Computed values

According to r2SCAN ΔSCF on r2SCAN+rVV10 geometries, a C atom (bonded to 3 H and C; C-C 1.52 Å; one of 2 alike) of intact adsorbed Hf(NEtMe)4 on amorphous SiO2 with 4.1 OH per nm² (coverage 0.69 per nm²) (remark: its lab check passed, but had no case like this; one small patch, and a learned potential made the glass; the surface is metastable, as it has a lower form; at best metastable, as a reacted form is lower) has a C 1s core-electron binding energy (CEBE) from the adsorbate-free substrate's vacuum level on a scale anchored to one measured line of 289.81 eV.
At the HSE06 on r2SCAN geometries level, an O atom (bonded to 1 In and 2 Zn; 2.97 Å from the defect) at an O vacancy holding one H (charge -1; as H on metal; the missing O was bonded to 2 Ga and 1 Zn; nearest metals Ga at 1.8 Å, Zn at 2.0 Å, Ga at 2.8 Å, Zn at 3.1 Å and Zn at 3.6 Å) in a-InGaZnO4 at a low density of 5.24 g/cm³ (remark: such values missed their lab check; a learned potential made the glass; it may ionize in a larger cell; metals trap two of the electrons, and in HSE06 such forms are almost never as stable as charge +1) shows a C_Q (e²qQ/h) of ¹⁷O of 3.19 MHz.
According to RPBE//rev-vdW-DF2, CH2C(CH)CH2 adsorbed on the Ru(10-11) surface (remark: the same calculation in rev-vdW-DF2 missed its lab check) has a formation energy relative to CH4(g) and H2(g) of 4.29 eV.
At the r2SCAN meta-GGA level, Si on Hf's site next to interstitial N in monoclinic HfO2 (P21/c) (charge +3, atom: O with 1 N at 1.39 Å and 2 Hf at 2.18 to 2.37 Å, 1.4 Å from the defect) shows a ground-state partial charge on oxygen from Bader analysis of -0.81 e and a Bader charge difference Δq of O (defective minus pristine crystal) of 0.48 e.
According to scalar-relativistic LDA, a neutral Sr atom interacting with a neutral Zr atom in vacuum (state: lowest found, energy reference: free atoms) (remark: not checked against measurements) has an E_int at R = 2.2 Å of 0.191 eV, an E_int at R = 2.4 Å of -0.622 eV and an E_int at R = 2.6 Å of -1.049 eV.
According to PBE0-D3(BJ), gaseous [B(NCO)3]2 has a shortest B–N bond distance between the central atom and a ligand of 1.418 Å, a largest B-N separation between central B and a ligand N of 1.429 Å, a q_IAO of the central B of 0.55 e, a Q_Bader of the central B of 2.33 e and an internuclear distance between the central atoms of 6.014 Å.
According to HSE06-D3(BJ)//r2SCAN+rVV10, the reaction Ni* + 2 Cl* + 2 N2H4(g) → Ni vacancy + NiCl2(N2H4)2(g) at a top Ni atom (originally bonded to 5 Cl) on NiCl2(10-14) (1.44 nm² cell) (remark: not checked against measurements; another spin state is close in energy) has an overall reaction energy per removed atom of 0.83 eV.
According to LAK + Landauer transport, the N-doped Σ11(113)[1-10] symmetric tilt grain boundary in bcc Mo (interstitially segregated, 3.04 solute atoms per square nanometre) (remark: the same calculation in r2SCAN missed its lab check on pure metals' clean boundaries; may not be converged) has a RA_doped − RA_clean of 0.090 fΩ m², a RA product of 1.00 fΩ m², an electron reflection coefficient R (mean) of 54.1 % and a Landauer conductance per unit area of 0.5403 ×10¹⁵ S/m².